First-principles data

With DD-r2SCAN, we obtain for a vacancy of O in monoclinic HfO2 in P21/c (in its lowest form at each charge) (remark: not checked against measurements) a relaxation volume for q = +1, EF at the VBM of -2.0 Å3 and a relaxation volume for q = +1, EF at the CBM of -0.7 Å3.

Calculations on O on C's site in 3C-SiC in F-43m (in its lowest form at each charge) with r²SCAN (remark: not checked against measurements) yield a relaxation volume ΔV_rel of the 0 charge state of 0.7 Å3, a rate of change of formation energy with (001) in-plane biaxial tensile strain at charge 0 of -12 meV/%, a minimum ∂E_form/∂ε over orientations, uniaxial tension along [110] with lateral relaxation, charge state 0 of -44 meV/% and a highest slope of formation energy vs. tensile strain among defect orientations, uniaxial stress along [110], charge 0 of 31 meV/%.

With DD-r2SCAN, we obtain for a Sn atom occupying an In lattice site complexed with a N atom occupying an O lattice site in monoclinic InGaZnO₄ in P2/m (no cation disorder, lowest-energy defect geometry at each charge) (remark: the pair may not be bound; not checked against measurements) a relaxation volume for q = +1, EF at the VBM of 2.9 Å3 and a relaxation volume for q = +1, EF at the CBM of 6.6 Å3.

Calculations on interstitial Sn in GaN (at the lowest point of the migration energy curve) with GGA-PBEsol (remark: a rival form or path lies close; not checked against measurements) yield a relaxation volume for q = +2, EF at the VBM of 27.4 Å3 and a relaxation volume for q = +2, EF at the CBM of 38.6 Å3.

Calculations on a Ga atom occupying an Al lattice site in alpha-Al₂O₃ in R3̄c (charge-state-specific ground-state geometry) with HSEsol (remark: not checked against measurements) yield a relaxation volume ΔV_rel of the 0 charge state of 2.7 Å3, a rate of change of formation energy with (001) in-plane biaxial tensile strain at charge 0 of -77 meV/% and a ∂E_form/∂ε for [100] uniaxial loading with free lateral relaxation, tensile strain positive, charge 0 of -27 meV/%.

Calculations on a native O interstitial in ZnO (charge-state-specific ground-state geometry) with HSE (remark: not checked against measurements) yield a relaxation volume ΔV_rel of the 0 charge state of 11.2 Å3, a rate of change of formation energy with (001) in-plane biaxial tensile strain at charge 0 of -125 meV/%, a minimum ∂E_form/∂ε over orientations, uniaxial tension along [100] with lateral relaxation, charge state 0 of -46 meV/% and a highest slope of formation energy vs. tensile strain among defect orientations, uniaxial stress along [100], charge 0 of -14 meV/%.

With DD-r2SCAN, we obtain for a substitutional Ta dopant in Si (charge-state-specific ground-state geometry) a relaxation volume for q = -1, EF at the VBM of 9.6 Å3, a relaxation volume for q = -1, EF at the CBM of 12.4 Å3, a slope of defect formation energy vs. (001) biaxial tensile strain, charge state -1, Fermi level at VBM of -75 meV/% and a strain sensitivity of the charged-state formation energy at the VBM, q = -1, uniaxial tensile stress along [110], signed per unit tensile strain of -35 meV/%.

Calculations on interstitial H complexed with a C atom occupying a N lattice site in AlN (charge-state-specific ground-state geometry) with DD-r2SCAN (remark: not checked against measurements) yield a relaxation volume ΔV_rel of the 0 charge state of 4.8 Å3, a rate of change of formation energy with (001) in-plane biaxial tensile strain at charge 0 of -81 meV/%, a minimum ∂E_form/∂ε over orientations, uniaxial tension along [100] with lateral relaxation, charge state 0 of -59 meV/% and a highest slope of formation energy vs. tensile strain among defect orientations, uniaxial stress along [100], charge 0 of -14 meV/%.